First-principles data

According to RPBE + transition-state theory with a kT/h prefactor, a near-interface Ga dangling bond backed by three N, SiO2 on the polar faces of GaN (0.7 Å into the GaN from interface 1, the Ga face, (0001), of GaN against SiO2, total charge 0, reaction: among the atoms of Ga-F + H2O, a step that breaks Ga-F, Ga-O and Ga-O and forms Ga-O, Ga-O and Ga-F) (remark: one path at one site in one model; a more direct path may be much lower; not checked against measurements) has a log₁₀ k₊ (k₊ in s⁻¹) at 125 °C of 9.6, a log₁₀ k₊ (k₊ in s⁻¹) at 400 °C of 11.2, a log10(reverse rate / 1 s⁻¹) at 125 °C of -9.7 and a log10(reverse rate / 1 s⁻¹) at 400 °C of -0.3.
At the r2SCAN ΔSCF on r2SCAN+rVV10 geometries level, a Ga atom (in C2H6GaO3; bonded to O and C, and to 2 O of the surface) of the adsorbed product of the step O-GaMe2* + O3 → O-GaMe(OOOMe)* (earlier: GaMe3 binds at O-H and loses Me as CH4) on α-cristobalite SiO2(101) with 4.9 single silanols per nm² (coverage 0.61 per nm²) (remark: its lab check passed, but had no case like this; its calibration, in a metal, may not carry over; the product may have lower forms) shows a Ga 2p3/2 binding energy (referenced to the vacuum level of the adsorbate-free surface, calibrated to one measured line) of 1123.49 eV.
At the DFT (r2SCAN) level, palladium segregated at the Mo(110)∥TiN(001) coincidence interface (one solute atom per 0.84 nm², matched at 12:10 surface cells, rotated by 26.2°, TiN strained by -1.9% and -4.1%) (remark: this method missed its lab check; an idealized interface, with no sites tried inside the TiN; the fracture surfaces are metastable) shows a Rice-Wang change in work of separation per solute atom, solute on the Mo fracture surface (negative if embrittling) of -0.72 eV and a Δ(2γ_int), solute on the Mo fracture surface of -0.14 J/m2.
According to PBEsol on r2SCAN geometries, Si at the Hf position in HfB2 in P6/mmm, hexagonal (remark: not checked against measurements; may not be converged with the cell's size) has a defect formation energy of dissolved Si, chemical potentials fixed by bulk Si and bulk Hf of 6.10 eV.
At the hybrid DFT (HSE06) level, Mg on Hf's site next to S on O's site in monoclinic HfO2 in P21/c (in its lowest form at each charge) (remark: not checked against measurements) shows a relaxation volume in charge state 0 of 7.6 Å³, a rate of change of formation energy with (001) in-plane biaxial tensile strain at charge 0 of -164 meV/% and a dE_f/dε (uniaxial stress ∥ [100], tensile ε > 0, q = 0) of -142 meV/%.
According to LAK with a full core hole on r2SCAN geometries, an O atom (neighbours Zn at 1.97 Å (which has 4 O), Zn at 1.98 Å (4 O), Zn at 1.99 Å (4 O), In at 2.10 Å (5 O); 3.58 Å from the defect) at an O vacancy (charge +2; the missing O was bonded to 1 In and 2 Zn; nearest metals In at 2.1 Å, Zn at 2.3 Å, Zn at 2.4 Å, Zn at 3.1 Å and Zn at 3.1 Å) in amorphous In-Zn-O with In:Zn = 1:5 (1 eV broadening, energy scale calibrated to ZnO's measured peak) (remark: not checked against measurements; a learned potential made the glass) has a σ_peak (O K-edge absorption, 1st of 2 peaks) of 0.75 Mb and a σ_abs at O K-edge peak 2 of 2 of 1.21 Mb.
At the ωB97M-V//ωB97X-D3(BJ) level, the gas-phase dissociation CoCp(CO)(OH2) → Co(CO)(OH2) + Cp (remark: not checked against measurements; a ground state's spin is unsure) shows a ΔE_diss(0 K) of 3.06 eV.
At the LAK on r2SCAN geometries level, an H atom (neighbours In at 1.75 Å (which has 4 O), In at 2.44 Å (5 O); nearest O at 2.36 and 2.48 Å) at an O vacancy with one H 2.7 Å away (charge -1; as H on metal; the missing O was bonded to 4 In; the metals nearest to the vacant site are In at 1.9 Å, In at 2.3 Å, In at 2.6 Å, In at 2.7 Å and In at 2.8 Å) in amorphous In-Ga-Zn oxide (In:Ga:Zn = 3:1:1) (remark: such values missed their lab check, which had only other elements; a learned potential made the glass; it may ionize in a larger cell; metals trap two of the electrons, and in HSE06 such forms are almost never as stable as charge +1) shows a ²H NMR quadrupolar coupling parameter C_Q of 0.055 MHz and a quadrupolar asymmetry parameter ηQ of 0.24.
According to HSE06 on r2SCAN geometries, a Ga atom (bonded to 4 O; 3.73 Å from the defect) at an O vacancy holding one H (charge +1; as H on metal; the missing O was bonded to 2 Ga and 1 Zn; nearest metals Ga at 1.8 Å, Zn at 2.1 Å, Ga at 2.7 Å, Ga at 3.6 Å and Ga at 3.6 Å) in amorphous Ga-Zn oxide (Ga:Zn = 2:1) (remark: such values missed their lab check; a learned potential made the glass) has a nuclear quadrupole coupling constant C_Q of ⁷¹Ga of 20.9 MHz.
According to PBEsol at r2SCAN's lattice, a vacancy on the Si sublattice adjacent to a H interstitial in zircon-type ZrSiO4 (charge -3, C1 but nearly Cs symmetry, local vibrational mode: the only one, mainly a stretch of O-H) has a harmonic vibrational frequency of 3124 cm⁻¹.
At the rev-vdW-DF2 level, the band of the scissor of NH2 bonded to Ga (4 modes per cell) at the reacting site before the step N-H* + HfCl4 → N-HfCl3* + HCl on NH2/H-terminated GaN(10-10) (one NH2 on each surface Ga, one H on each surface N) (1.0 nm² cell) (remark: not checked against measurements) shows an infrared band strength per cell for out-of-plane polarisation of 34 km/mol.
According to r2SCAN-D4/SMD//B3LYP-D4 with 12 explicit outer waters, the aqueous equilibrium [Fe(C6H6O7)(H2O)3] ⇌ [Fe(C6H5O7)(H2O)3]⁻ + H⁺ (ligand, in any protonation state: citrate) (remark: the same calculation in ωB97M-V/SMD missed its lab check; the method's mean absolute error on like measurements is 2.6 log units) has a −log₁₀ Ka (T = 25 °C) of 1.0.
According to RPBE//rev-vdW-DF2, the decomposition of adsorbed SiH2I2 to adsorbed SiH2I and adsorbed I on silicon-terminated Mo3Si(110) with 8.9 preadsorbed silicon atoms per square nanometer (1.35 nm² cell) (remark: DFT didn't follow the whole path; the reactant is unbound in this method, so this means little) has an ETS − EIS, with the adsorbed reactant as initial state of 0.61 eV.
According to PBE0-D3(BJ)/SMD//B3LYP-D4 with 12 explicit outer waters, [Ce(C10H13N2O8)(H2O)2] = [Ce(C10H12N2O8)(H2O)2]⁻ + H⁺ in aqueous solution (ligand, in any protonation state: ethylenediaminetetraacetate) (remark: the same calculation in ωB97M-V/SMD missed its lab check; the method's mean absolute error on like measurements is 2.2 log units) has a −log₁₀ Ka (T = 25 °C) of 3.9.
At the DD-r2SCAN level, C on a lattice site adjacent to a N interstitial in diamond cubic Si (net spin 0 μB at charge +1 and 1 μB at charge 0) (remark: such values missed their lab check) shows a vertical emission energy for radiative capture of an electron by the defect in charge state +1 of 0.61 eV, a Franck-Condon photoionization energy for electron release from charge 0 of 1.03 eV, a vertical luminescence energy for valence-band hole capture, initial defect charge 0 of 0.12 eV and a vertical photoionization energy for hole emission from charge state +1 of 0.54 eV.
According to HSE06 on r2SCAN geometries, a Ga atom (bonded to 4 O; 3.64 Å from the defect) at interstitial H (charge +1; as a hydroxyl; nearest metals Zn at 2.5 Å, Ga at 2.5 Å, Zn at 2.6 Å, Zn at 2.9 Å and Zn at 3.1 Å) in amorphous Ga-Zn-O with Ga:Zn = 1:2 (remark: such values missed their lab check; a learned potential made the glass) has a nuclear quadrupole coupling constant C_Q of ⁷¹Ga of -9.8 MHz.
According to LAK on r2SCAN geometries, an O atom (neighbours Zn at 1.94 Å (which has 4 O), Zn at 1.95 Å (4 O), Zn at 1.96 Å (4 O), Zn at 1.97 Å (4 O); 2.59 Å from the defect) at an O vacancy holding one H (charge +1; as H on metal; the missing O was bonded to 2 In and 2 Zn; nearest metals Zn at 2.2 Å, Zn at 2.3 Å, In at 2.3 Å, In at 2.6 Å and In at 3.0 Å) in amorphous In-Zn-O with In:Zn = 2:1 (remark: such values missed their lab check; a learned potential made the glass) has a NQCC C_Q for ¹⁷O of 0.66 MHz and a quadrupolar asymmetry parameter ηQ of 0.69.
At the transition-state theory on PBEsol level, Ir/1T-ZrS2 monolayer (single adatom) (remark: the same calculation in r2SCAN+rVV10 missed its lab check on barriers; the prefactor is assumed, and may be tenfold off) shows a hopping rate per path in the easiest direction at 25 °C of 5.3 s⁻¹, a hopping rate per path in the easiest direction at 100 °C of 1800 s⁻¹, a hopping rate per path in the easiest direction at 250 °C of 1.4e+06 s⁻¹ and a hopping rate per path in the easiest direction at 400 °C of 6.3e+07 s⁻¹.
At the r2SCAN-D4/SMD//B3LYP-D4 level, aqueous-phase Si–C bond cleavage by H2O in a SiF3-CH3 cluster model of low-k organosilicate glass (1 further explicit water, in pure water, associative path) (remark: this method missed its lab check) shows a ΔG(INT) vs. separated reactants (adduct, 25 °C) of 29.3 kJ/mol and a G(TS2) − ΣG(isolated reactants) for Si–C breaking with 2 H transfers at 25 °C of 144.0 kJ/mol.
At the r2SCAN ΔSCF level, an In atom (neighbours O at 2.14, 2.21, 2.21, 2.21, 2.28 and 2.29 Å; nearest metal Ga at 3.05 Å; 3.4 Å from the defect) at interstitial H (charge +1; as a hydroxyl; nearest metals Zn at 2.3 Å, Ga at 2.5 Å, In at 2.6 Å, In at 3.4 Å and In at 3.4 Å) in amorphous oxide with a metal composition of In:Ga:Zn = 4:1:1 (remark: not checked against measurements; a learned potential made the glass; includes a lasting rearrangement of the glass; without the cell's charged background, about 0.2 eV higher per unit of positive charge) shows an EB(In 3d) − ⟨EB(In 3d, defect-free film)⟩ of 0.10 eV.
At the LAK with a full core hole on r2SCAN geometries level, an O atom (neighbours Ga at 1.83 Å (which has 4 O), Ga at 1.92 Å (4 O), Ga at 1.98 Å (5 O); 1.82 Å from the defect) at an O vacancy (charge +2; the missing O was bonded to 3 Ga; nearest metals Ga at 2.0 Å, Ga at 2.2 Å, Ga at 2.6 Å, Ga at 3.1 Å and Ga at 3.4 Å) in Ga2O3 in the amorphous state (remark: such values missed their lab check; a learned potential made the glass) shows a shift in the O K-edge absorption threshold with respect to the same atom without the defect of 0.15 eV and an O K-edge absorption centroid shift relative to the same atom without the defect of -0.19 eV.
At the RPBE on r2SCAN geometries level, the recoil ejection of F from the surface of initially bare Ge(100), with buckled dimers (p(2×2)), then modified (added HF: 4.7 per nm²) (kick along the outward normal to the F atom, which has 1 F-Ge bond to the surface and is outermost, 1.28 nm² cell at 0 K) (remark: the same calculation in r2SCAN missed its lab check on differences between elements' cohesive energies) shows a vertical dissociation energy for removing a neutral fluorine atom at fixed geometry of 4.89 eV.
At the HSE06 band edges on the r2SCAN+rVV10 line-up level, a shorted capacitor of wurtzite Al0.67Sc0.33N (0001) between Pt(111) electrodes (8 cation planes thick, ordered alloy with zigzag chains of the rarer cation, fcc Pt strained to fit the film, abrupt single-domain model, with Mo in place of the metal of the electrode's first plane at its top interface, polarized away from the top interface) (remark: this method missed its lab check; an electrode reconstructed) shows an electron injection barrier at the electrode from which the polarization points away of 1.13 eV, an electron SBH at the interface on the head side of the polarization vector of 2.61 eV, a hole Schottky barrier height with polarization pointing away from the interface of 3.20 eV and a p-type SBH (polarization into the interface) of 1.71 eV.
According to DFT (PBEsol), vacancy-compensated, anion-doped Pca2₁ HfO2 with N on 3.12% of anion sites and 1.56% of O sites empty ((001) film at 0% biaxial strain, Hf32O61N2 cell, uniform polarization reversal with the polar and spacer layers swapping roles) (remark: not checked against measurements) has a polarisation switching barrier of 71.1 meV per formula unit, a relative energy of the reversed state (initial state = 0, dopants not redistributed) of 33.2 meV per formula unit and a switched charge density along c divided by two (Ps) of 52.4 μC/cm².
At the G0W0@ωB97X-D3(BJ)//ωB97X-D3(BJ) level, gaseous TaCl5(PMe3) (name: pentachloro(trimethylphosphine)tantalum) (remark: not checked against measurements) shows an ionisation energy of occupied level 7, counted from the highest, degenerate levels grouped of 13.2 eV, an ionisation energy of occupied level 8, counted from the highest, degenerate levels grouped of 13.6 eV, an ionisation energy of occupied level 9, counted from the highest, degenerate levels grouped of 14.3 eV, an ionisation energy of occupied level 10, counted from the highest, degenerate levels grouped of 14.5 eV, an ionisation energy of occupied level 11, counted from the highest, degenerate levels grouped of 15.1 eV and an ionisation energy of occupied level 12, counted from the highest, degenerate levels grouped of 15.7 eV.
According to optB88-vdW//rev-vdW-DF2, the surface reaction SiH2I2(ad) → SiH2I(ad) + I(ad) on the Si termination of C54-TiSi2(111) in the presence of 17.6 preadsorbed Ti atoms per nm² (1.36 nm² cell) (remark: the same calculation in rev-vdW-DF2 missed its lab check on clean surfaces' barriers; no saddle, as the path falls straight to the products; a reactant or product has no intact minimum; further bonds break past the saddle) has a top of the proposed energy profile, with the gas-phase reactant as the zero of energy of -1.08 eV.
According to LDA on r2SCAN+rVV10 geometries, a vacuum-separated Hf0.5Zr0.5O2 (001) slab containing 6 cation planes and constructed from the non-centrosymmetric orthorhombic structure (space group Pca2_1) (polar axis c, Hf and Zr in alternate planes, 1×2 cell, with 2 × (OH⁻ added on the positive face and H⁺ added on the negative face), doped with 1 Mg for Hf and 1 O vacancy per 53 Å² cell, dopants in the middle layers) (remark: not checked against measurements; the doped film is only metastable; includes a rearrangement of a face) has an E_sol(Mg), rock-salt MgO consumed, monoclinic HfO2 released of 1.075 eV per Mg.
At the hybrid DFT (HSE06) level, F at the C position adjacent to Sc at the Si position in 4H-SiC (4H polytype, charge +1, spin 1/2, on the hexagonal site of C and the quasi-cubic site of Si, about Cs symmetry, nucleus: Si with 3 C at 1.85 to 1.86 Å, with the most spin) (remark: the isotropic part lacks core polarization) shows a smallest-magnitude principal value of the ²⁹Si hyperfine tensor of -137 MHz, a middle principal silicon-29 HFC value by magnitude of -139 MHz and a silicon-29 hyperfine interaction along the principal axis of strongest coupling of -316 MHz.
At the RPBE on r2SCAN geometries level, Hf at the Ti position in RuTi in Pm-3m, cubic (remark: not checked against measurements) shows a defect formation energy of dissolved Hf, chemical potentials fixed by bulk Hf and bulk Ti of 0.22 eV.
At the HSE06-D3(BJ) on r2SCAN+rVV10 geometries level, a parallel bilayer of H-WTe2 in AbA BcB stacking (sites lettered from the bottom, anions in capitals) (remark: not checked against measurements) shows a potential step (top vacuum minus bottom vacuum) of -48.7 mV.
According to ωB97M-V/SMD//B3LYP-D4, the acetic acid attack in water that cleaves the Al–N bond of an Al(OH)2(H2O)-NHAl(OH)2(H2O) cluster used to model AlN (3 further explicit waters, etchant at 1 mol/L, a path on which the metal first binds the new group) (remark: this method missed its lab check; includes the metal's uptake of water; the metal may hold too few waters; forms with a further bridge, which can be much lower, were left out) has a complexation free energy at 25 °C (reactant complex minus separated reactants) of -19.8 kJ/mol, a first transition-state free energy with respect to infinitely separated reactants (aluminum–oxygen bond formation and hydrogen transfer, 25 °C) of -2.0 kJ/mol, a free energy at 25 °C of the intermediate with the bond unbroken and a new non-aqua ligand on the metal centre, relative to the isolated reactants of -29.5 kJ/mol and a free energy of the product complex with respect to the isolated reactants at 25 °C of -73.4 kJ/mol.
At the rev-vdW-DF2//r2SCAN+rVV10 level, the reaction F(g) → F(surface) on Ir(111) + 0.25 ML O (fcc hollow, 2×2) + 11.8 F/nm² (1.02 nm² cell) (remark: r2SCAN+rVV10 missed its lab check; a rebuilt layer, which a real surface needn't reach; r2SCAN+rVV10's magnetism here may be an artefact) shows a mean reaction energy between zero coverage and this coverage of -3.31 eV.